[DFT (r2SCAN)] Sc2YZn9 (space group R-3m): bulk modulus B0 = 92 GPa
[DFT (r2SCAN)] ordered ZrAs0.5P0.5 (space group R3m): bulk modulus B0 = 134 GPa
[DFT (r2SCAN)] SrSi2B2O8 (space group Pnma): bulk modulus B0 = 98 GPa
[DFT (r2SCAN)] BCuPt3 (space group C2/m): bulk modulus B0 = 203 GPa